Calculated properties

Task: estimate the GAM result for Ti2FeCoSb2(110) in I-42d (4.1 Å thick film) (remark: doubtful: it includes the strain energy of another functional's geometry).
Answer: γ_surf 1.4 J/m^2

Task: estimate the HSE06 result for Sc3Pd2Cu(110) in P4/mmm (9.2 Å thick film) (remark: doubtful: it includes the strain energy of another functional's geometry).
Answer: γ_surf 1.3 J/m^2

Task: estimate the PET-MAD-S 1.6 (machine-learned potential) result for Hf2ZnC(10-10) in P6_3/mmc (5.6 Å thick film).
Answer: γ_surf 2.3 J/m^2

Task: estimate the PET-OMat-S (machine-learned potential) result for MnAlSi(110) in I4mm (8.5 Å thick film).
Answer: γ_surf 1.7 J/m^2